When TlFeO2 (space group P21) is calculated with r2SCAN, the formation energy per atom is -1.33 eV per atom.